Crystal	Symmetry	System	Theory	Remark	Result
the first transition state in the aqueous cleavage of the Si-N bond of Si(NH2)2(OH)-NHSiH3 (a cluster model of silicon nitride) by F⁻	-	1 further explicit water, etchant at 1 mol/L, associative path; at this point: Si-F forms	B3LYP-D4/C-PCM	-	length of the Si–N bond to the leaving group 1.738 Å; imaginary frequency (absolute value) 111 cm⁻¹; incipient Si–F bond length 2.139 Å; angle between the incoming and leaving groups at the reaction center 79 °
bare Rh(111)	-	band of the C-O stretch of CO bonded to three Rh (one mode per cell) at the reacting site after the step CoCp(CO)2 → Co(C5H5)(CO)* + CO*, 1.0 nm² cell	r2SCAN+rVV10	not checked against measurements; the product may have lower forms	infrared intensity I_⊥ (per cell, field perpendicular to the surface plane) 57 km/mol
IrO2/o-Hf0.5Zr0.5O2/IrO2 stack in short circuit ((001)-oriented Pca2_1 film, O-terminated (100) electrodes)	-	8 cation planes thick, ordered alloy, rutile IrO2 strained to fit the film, abrupt single-domain model, polarization counted from cubic fluorite, with 1/2 O added and 1/2 H added for each outermost cation at its top interface, polarized toward the top interface	LDA on r2SCAN+rVV10 geometries	the same calculation in HSE06 missed its lab check; sensitive to spin	E_C − E_F at the interface that the polarisation points away from 3.06 eV; electron Schottky barrier height with polarization pointing toward the interface 3.18 eV; hole SBH at the interface on the tail side of the polarization vector 0.94 eV; hole barrier height for polarization directed toward the interface 0.82 eV
gas-phase silylation TaH3Cp2 + SiH4 → TaH3(SiH3)Cp + CpH	-	-	ωB97M-V//ωB97X-D3(BJ)	not checked against measurements; the saddle lies below the separated products	activation enthalpy at 298 K relative to the separated reactants on the singlet surface 207.4 kJ mol⁻¹
HCOOH adsorbed on Ir(211) precovered with 1.6 (MeCp) per nm²	-	1.82 nm² cell	r2SCAN+rVV10//rev-vdW-DF2	the same calculation in rev-vdW-DF2 missed its lab check on clean surfaces; the clean surface's cell may differ in width	coverage-induced change in adsorption energy from the clean surface (positive if weaker) 0.03 eV
ALD surface step HCOOH* + F* → HCOO* + HF* on Mo(321) with 10.8 nm⁻² of preadsorbed F	-	surface cell area 1.11 nm²	r2SCAN+rVV10//rev-vdW-DF2	the same calculation in rev-vdW-DF2 missed its lab check on clean surfaces' barriers	transition-state energy relative to the separately adsorbed reactants 0.72 eV; reverse reaction barrier with respect to separately adsorbed products 0.50 eV
orthorhombic Pmc2₁ MgZnO2 with Si at 2.6×10²¹ cm⁻³ on 12.5% of Zn sites	-	ordered alloy host, neutral periodic dopants, undoped r2SCAN lattice kept, Wyckoff site symmetry m, no SOC	TASK on r2SCAN geometries	not checked against measurements; the host is distorted throughout the cell; the valence band edge is ill-defined	calculated mean energy of the in-gap dopant band (VBM = 0) 2.48 eV; calculated E_bottom(in-gap impurity band) − E_V 2.04 eV; calculated energy above the VBM of the top of the impurity band in the bandgap 2.63 eV; fractional occupation of the impurity band in the band gap 100 %; Si-projected weight of the in-gap impurity band 1 %; weight of the in-gap impurity band on the neighbors of Si 2 %
rutile SnO2	P42/mnm	Os on Sn's site, charge +1, spin 3/2, about D2h symmetry, nucleus: Sn with 6 O at 2.05 to 2.12 Å, 3.72 Å from the atom with the most spin, mean of 4 alike	HSE06	-	spin density integrated over the atom's Voronoi cell 0.003 electrons; N_s↑ − N_s↓ in the atom's PAW sphere 0.001 electrons; site-projected net spin of p character (PAW sphere) 0.001 electrons; d-projected spin magnetization within the atom's PAW sphere 0.002 electrons; f-orbital spin population in the atom's PAW sphere 0.001 electrons
SiH2Cl2 on H-terminated Ge(111), all top-layer Ge dangling bonds capped by H	-	molecularly adsorbed at 0.80 per nm²	rev-vdW-DF2//r2SCAN+rVV10	not checked against measurements	adsorption energy (negative if bound) -0.23 eV
OsSi (osmium monosilicide)	Pm-3m	freestanding 3.09-nm-thick (100)-oriented thin film, atomic layers: 21, termination: Si on both faces	PBEsol on rescaled r2SCAN geometries	functionals differ widely on its moments	max. site magnetic moment 0.00 μ_B
8-formula-unit CaTiO3 perovskite supercell with 1 In substituted for Ti and 1 F for O	-	space group P1, fully optimized lattice, most stable atomic arrangement found	r2SCAN+rVV10	not checked against measurements	maximum O displacement from the ideal position 0.65 Å; maximum F displacement from the ideal position 0.64 Å
amorphous indium gallium zinc oxide with an atomic ratio of In:Ga:Zn = 1:2:1	-	Ga atom (with a share of the trapped electrons; neighbours O at 1.85, 1.88 and 1.89 Å; nearest metal Ga at 2.47 Å; 1.59 Å from the defect) at an O vacancy (charge 0; the missing O was bonded to 1 In and 2 Ga; nearest metals Ga at 1.6 Å, Ga at 1.6 Å, In at 2.9 Å, Ga at 3.1 Å and Zn at 3.1 Å)	HSE06 on r2SCAN geometries	such values missed their lab check; a learned potential made the glass	NQCC C_Q for Ga-71 -16.2 MHz; quadrupolar asymmetry parameter η_Q 0.19